Q: What does ωB97M-V//ωB97X-D3(BJ) give for the gas-phase dissociation InH2(SiMe3)⁻ → InH2⁻ + SiMe3 (remark: not checked against measurements)?
A: The E_diss at 0 K is 2.05 eV.

Q: What does ωB97M-V//ωB97X-D3(BJ) give for the gas-phase dissociation Zr(SiH3)4⁺ (rearranged) → Zr(SiH3)3 + SiH3⁺ (remark: not checked against measurements)?
A: The E_diss at 0 K is 4.02 eV.

Task: estimate the ωB97M-V//ωB97X-D3(BJ) result for the gas-phase dissociation PtBr3⁻ → PtBr2⁻ + Br (remark: not checked against measurements).
Answer: E_diss at 0 K 1.94 eV

Task: estimate the ωB97M-V//ωB97X-D3(BJ) result for the fragmentation pathway [InClI]⁺ → InI + [Cl]⁺ (gas phase) (remark: not checked against measurements).
Answer: E_diss at 0 K 7.33 eV

Task: estimate the ωB97M-V//ωB97X-D3(BJ) result for the gas-phase dissociation GaMe(dmae)⁺ → Ga(dmae) + CH3⁺ (dmae: 2-dimethylaminoethoxo) (remark: not checked against measurements).
Answer: E_diss at 0 K 5.68 eV

Q: What does ωB97M-V//ωB97X-D3(BJ) give for the gas-phase formation of Br⁻ and NBr from the loosely held adduct NBr2⁻ (remark: not checked against measurements)?
A: The E_diss at 0 K is 0.56 eV.

Task: estimate the ωB97M-V//ωB97X-D3(BJ) result for the gas-phase dissociation AlCl2(NMe2)⁺ → AlCl(NMe2)⁺ + Cl (remark: not checked against measurements).
Answer: E_diss at 0 K 3.77 eV

Task: estimate the ωB97M-V//ωB97X-D3(BJ) result for the gas-phase dissociation n-C3F7OCF=CF2⁻ → n-C3F7⁻ + CF2CFO (parent molecule: perfluoro(propyl vinyl ether)) (remark: not checked against measurements).
Answer: E_diss at 0 K 0.56 eV

Task: estimate the ωB97M-V//ωB97X-D3(BJ) result for the dissociation of gaseous B(CF3)Cl2⁻ into BCl2⁻ and CF3 (remark: not checked against measurements).
Answer: E_diss at 0 K 3.99 eV

Q: What does ωB97M-V//ωB97X-D3(BJ) give for the gas-phase dissociation Rh(acac)(cod)⁻ → Rh(cod) + acac⁻ (acac: acetylacetonato, cod: 1,5-cyclooctadiene) (remark: not checked against measurements; the ion is at best metastable)?
A: The E_diss at 0 K is 1.49 eV.

Task: estimate the ωB97M-V//ωB97X-D3(BJ) result for the fragmentation pathway [SO2F]⁺ → SOF + [O]⁺ (gas phase) (remark: not checked against measurements).
Answer: E_diss at 0 K 6.74 eV

Q: What does ωB97M-V//ωB97X-D3(BJ) give for the gas-phase dissociation InMe2Br⁺ → InMe2 + Br⁺ (remark: not checked against measurements)?
A: The E_diss at 0 K is 6.60 eV.

Task: estimate the ωB97M-V//ωB97X-D3(BJ) result for the gas-phase dissociation InF3(PMe3)⁺ (in loosely held pieces) → InF3⁺ + PMe3 (remark: not checked against measurements).
Answer: E_diss at 0 K 5.57 eV

Q: What does ωB97M-V//ωB97X-D3(BJ) give for the splitting of gaseous CI⁻ into a neutral carbon atom and a singly charged iodine anion (remark: not checked against measurements)?
A: The E_diss at 0 K is 1.39 eV.

Task: estimate the ωB97M-V//ωB97X-D3(BJ) result for the gas-phase dissociation MgCp(NHMe)⁻ → MgCp + NHMe⁻ (remark: not checked against measurements; the ion is at best metastable).
Answer: E_diss at 0 K 2.74 eV

Task: estimate the ωB97M-V//ωB97X-D3(BJ) result for the ScFCl⁺ + Cl dissociation pathway of isolated ScFCl2⁺ (remark: not checked against measurements).
Answer: E_diss at 0 K 1.36 eV